DFT results

We ran PET-OMat-S (machine-learned potential) on WRe2S4Te2 in No. 156 (remark: doubtful: it includes the strain energy of another functional's geometry) and found that its E_f is -0.16 eV atom⁻¹. We ran optPBE-vdW on InBa5 in No. 123 and found that its E_f is -0.15 eV atom⁻¹.